First-principles data

Compound  Case  Method  Remark  Result
α-quartz SiO2(0001) with 9.7 geminal silanols per nm²  etch step (*O)2Si(OH)2 + H2O(g) → (*O)Si(OH)3 + *OH (H2O breaking the Si-O back bond, with a neighbouring group of the surface as the proton's relay), 1.44 nm² cell  transition-state theory on HSE06-D3(BJ)//r2SCAN+rVV10 with a CCSD(T) cluster correction  r2SCAN+rVV10 missed its lab check on barriers; a higher saddle may lie on the way  log₁₀[r(1 Torr, 25 °C)/s⁻¹] for reaction from the gas phase (r per free site) -26.8; log₁₀[r(1 Torr, 250 °C)/s⁻¹] for reaction from the gas phase (r per free site) -14.8; log₁₀[r(1 Torr, 600 °C)/s⁻¹] for reaction from the gas phase (r per free site) -8.3; common logarithm of the rate coefficient in s⁻¹ for crossing the barrier from the adsorbed state at 25 °C -23.5; common logarithm of the rate coefficient in s⁻¹ for crossing the barrier from the adsorbed state at 250 °C -8.6; common logarithm of the rate coefficient in s⁻¹ for crossing the barrier from the adsorbed state at 600 °C -0.6
otherwise H-covered Ge(110)  reaction Si3H8(g) → Si2H5* + SiH3* (dissociative adsorption) at two bonded surface atoms (bare Ge and bare Ge), 1.36 nm² cell  transition-state theory on RPBE//r2SCAN+rVV10  r2SCAN+rVV10 missed its lab check on barriers  log10 of the gas-surface reaction rate in s⁻¹ per free site at a reactant gas pressure of 1 Torr and 300 °C -11.4; log10 of the gas-surface reaction rate in s⁻¹ per free site at a reactant gas pressure of 1 Torr and 400 °C -9.7; log10 of the gas-surface reaction rate in s⁻¹ per free site at a reactant gas pressure of 1 Torr and 500 °C -8.4
Si(111) covered by 1 ML H (one per top Si atom)  etch step (*Si)GeI3 + H(g) → *Si• + GeHI3(g) (H• breaking the last Ge-Si back bond, from the Ge side), 1.15 nm² cell  transition-state theory on r2SCAN+rVV10  this method missed its lab check on barriers; semilocal DFT tends to lower or remove radicals' barriers  log10 of the rate of passing over the activation barrier in s⁻¹ per available site, gas reactant at 1 Torr, 25 °C 3.3; log10 of the rate of passing over the activation barrier in s⁻¹ per available site, gas reactant at 1 Torr, 250 °C 4.2; log10 of the rate of passing over the activation barrier in s⁻¹ per available site, gas reactant at 1 Torr, 600 °C 4.7
Si0.5Ge0.5(100)-(2×1), with one F on each dimer atom  etch step F2(g) → F (on its neighbour Si and a further Si) + F (on its neighbour Si), with the surface's Si-Si parted (the first reaction of F2 near the Ge-Si dimer bond of (*Si)2(*SiF)GeF), at a site where one Ge atom starts bonded to F at 1.74, Si at 2.40, Si at 2.41, Si at 2.46 Å, 1.22 nm² cell  transition-state theory on RPBE//r2SCAN+rVV10  r2SCAN+rVV10 missed its lab check on barriers; another bond may react more easily; one random arrangement of the alloy; the saddle may be that of another motion  log10 of the rate of passing over the activation barrier in s⁻¹ per available site, gas reactant at 1 Torr, 25 °C -2.4; log10 of the rate of passing over the activation barrier in s⁻¹ per available site, gas reactant at 1 Torr, 250 °C 0.1; log10 of the rate of passing over the activation barrier in s⁻¹ per available site, gas reactant at 1 Torr, 600 °C 1.6
4H-SiC(0001) with a monolayer of OH (one on each top-layer Si)  etch step (*C)3Si(OH) + HCl(g) → (*C)3SiCl + H2O(g) (HCl replacing OH), 0.98 nm² cell  transition-state theory on HSE06-D3(BJ)//r2SCAN+rVV10 with a ωB97M-V cluster correction  r2SCAN+rVV10 missed its lab check on barriers; on the hexagonally stacked one of this polytype's two terraces; the saddle may be that of another motion  log₁₀[r(1 Torr, 25 °C)/s⁻¹] for reaction from the gas phase (r per free site) -40.8; log₁₀[r(1 Torr, 250 °C)/s⁻¹] for reaction from the gas phase (r per free site) -22.1; log₁₀[r(1 Torr, 600 °C)/s⁻¹] for reaction from the gas phase (r per free site) -12.0; common logarithm of the rate coefficient in s⁻¹ for crossing the barrier from the adsorbed state at 25 °C -35.1; common logarithm of the rate coefficient in s⁻¹ for crossing the barrier from the adsorbed state at 250 °C -14.7
HfO₂(1̄11) (monoclinic, fluorinated surface, 18.3 F/nm²)  ligand transfer F* + Zn(C2H5)2 → C2H5* + ZnF(C2H5), which hands C2H5 to a top Hf atom (originally bonded to 5 F and 3 O), 1.31 nm² cell  transition-state theory on r2SCAN+rVV10  this method missed its lab check on barriers; a higher saddle may lie on the way; the products lie above the transition state; the starting site has a lower form; the surface is metastable, as it has a lower form  log10 of the rate of passing over the activation barrier in s⁻¹ per available site, gas reactant at 1 Torr, 150 °C 4.3; log10 of the rate of passing over the activation barrier in s⁻¹ per available site, gas reactant at 1 Torr, 250 °C 3.6; log10 of the rate of passing over the activation barrier in s⁻¹ per available site, gas reactant at 1 Torr, 350 °C 3.2; log10 of the unimolecular rate constant in s⁻¹ at 150 °C, adsorbed state to transition state 10.1; log10 of the unimolecular rate constant in s⁻¹ at 250 °C, adsorbed state to transition state 10.6; log10 of the unimolecular rate constant in s⁻¹ at 350 °C, adsorbed state to transition state 10.9
H/GaN(0001)  reaction Ga(CH3)3(g) + H* → Ga(CH3)2* + CH4(g) (exchange with a surface group; the molecule's C atom bonds to the surface group's H atom, and the rest of the molecule stays on the surface) at a surface Ga atom, H on three top atoms in four, 1.05 nm² cell  transition-state theory on rev-vdW-DF2//r2SCAN+rVV10  not checked against measurements; other bonds change too  log10 of the gas-surface reaction rate in s⁻¹ per free site at a reactant gas pressure of 1 Torr and 700 °C -5.4; log10 of the gas-surface reaction rate in s⁻¹ per free site at a reactant gas pressure of 1 Torr and 900 °C -4.4; log10 of the gas-surface reaction rate in s⁻¹ per free site at a reactant gas pressure of 1 Torr and 1100 °C -3.7